tetragonal AgGa2Rh2 [P4/mbm]; r2SCAN; bulk resistivity times mean free path along the axis where the product is largest: 15.6 ×10⁻¹⁶ Ω m²
tetragonal InP2Pd7 [I4/mmm]; r2SCAN; elastic tensor component C11: 229 GPa; elastic tensor component C12: 158 GPa; elastic tensor component C13: 122 GPa; elastic tensor component C33: 246 GPa; elastic tensor component C44: 45.3 GPa; elastic tensor component C66: 55.7 GPa
orthorhombic CuGeZr [Pnma]; r2SCAN; Im ε_inter at ħω = 3 eV: 15; Im ε_inter at ħω = 5 eV: 12
hexagonal As3Sc10Si3 [P-62m]; r2SCAN; 3d-projected electron count per Sc site in the occupied bands: 1.9; mean energy of the filled scandium 3d states measured from the Fermi level: -1.88 eV; 3p-projected electron count per Si site in the occupied bands: 3.4; mean energy of the filled silicon 3p states measured from the Fermi level: -2.51 eV; 4s-projected electron count per As site in the occupied bands: 1.6; mean energy of the filled arsenic 4s states measured from the Fermi level: -11.79 eV